Computed values

Cs3NaLiF5 (space group Cm) by r²SCAN0 => enthalpy of formation -2.95 eV per atom